Computed values

Calculations on RuCp2 adsorbed on α-quartz SiO2(0001) with 9.7 geminal silanols per nm² (molecular adsorption, coverage 0.70 nm⁻²) with r2SCAN+rVV10 (remark: this method missed its lab check) yield an adsorption energy (negative if bound) of -0.59 eV.
With r2SCAN+rVV10, we obtain for BCl3 adsorbed on aminated monoclinic HfO2(001), with 3.8 bridging NH2 and 3.8 bridging OH per nm² (coverage 0.95 per nm², intact) (remark: not checked against measurements; the surface is metastable, as it has a lower form) an adsorption energy (negative if bound) of -1.65 eV.
Calculations on EtNH2 adsorbed on bare α-Al2O3(0001) (molecular adsorption, coverage 0.73 nm⁻²) with HSE06-D3//r2SCAN+rVV10 yield an adsorption energy (negative if bound) of -2.21 eV.
With r2SCAN+rVV10, we obtain for hydrogen adatom on the bare monoclinic ZrO2 (001) facet (surface coverage 0.93 /nm²) (remark: not checked against measurements; the surface is metastable, as it has a lower form) an adsorption energy (negative if bound) of -1.72 eV and an adsorption energy (against half a free H2 molecule) of 0.62 eV.
With ωB97M-V//r2SCAN+rVV10, we obtain for SF4 adsorbed on silicon (100)-(2×1) with one OH and one H on every dimer, the OH groups lined up on the same side of the row (molecular adsorption, coverage 0.85 nm⁻²) (remark: not checked against measurements; at best metastable, as a reacted form is lower in r2SCAN+rVV10) an adsorption energy (negative if bound) of -0.47 eV.
Calculations on Ru(EtCp)2 adsorbed on Ru(10-15) with optB88-vdW//rev-vdW-DF2 (remark: the same calculation in rev-vdW-DF2 missed its lab check) yield an adsorption energy (negative if bound) of -2.86 eV and a formation energy (against Ru(s), CH4(g) and H2(g)) of 11.25 eV.
Calculations on the SiH4/β-Si3N4(10-10) adsorption system, bare surface (molecular adsorption, coverage 0.76 nm⁻²) with RPBE-D3//r2SCAN+rVV10 (remark: not checked against measurements; at best metastable, as a reacted form is lower in r2SCAN+rVV10) yield an adsorption energy (negative if bound) of -0.57 eV.
Calculations on atomic fluorine adsorbed on molybdenum (321) with fluorine preadsorbed at 7.2 atoms/nm² (surface cell area 1.11 nm²) with optB88-vdW//rev-vdW-DF2 (remark: the same calculation in rev-vdW-DF2 missed its lab check on clean surfaces) yield an adsorption energy (negative if bound) of -5.19 eV and a change in adsorption energy from the clean surface (positive if weaker) of 0.60 eV.
With r2SCAN+rVV10, we obtain for N2O on unpassivated, bare Ti(0001) (molecular adsorption, coverage 0.84 nm⁻²) (remark: this method missed its lab check; the slab's magnetism is unchecked; the slab's magnetism is probably much exaggerated; at best metastable, as a reacted form is lower in r2SCAN+rVV10) an adsorption energy (negative if bound) of -4.78 eV.
With r2SCAN+rVV10, we obtain for H2O2 adsorbed on the clean p(2×2) Si0.5Ge0.5(100) surface with buckled dimers (molecular adsorption, coverage 0.82 nm⁻²) (remark: this method missed its lab check; one random arrangement of the alloy; at best metastable, as a reacted form is lower in r2SCAN+rVV10) an adsorption energy (negative if bound) of -0.99 eV.
Calculations on pyrrole adsorbed on Co(0001), with a full layer of H in fcc hollows (molecular adsorption, coverage 1.19 nm⁻²) with r2SCAN+rVV10 (remark: not checked against measurements) yield an adsorption energy (negative if bound) of -0.52 eV.
Calculations on SiF2 on unpassivated, bare Cu(111) (molecular adsorption, coverage 1.14 nm⁻²) with vdW-DF2 (remark: the same calculation in r2SCAN+rVV10 missed its lab check) yield an adsorption energy (negative if bound) of -0.91 eV.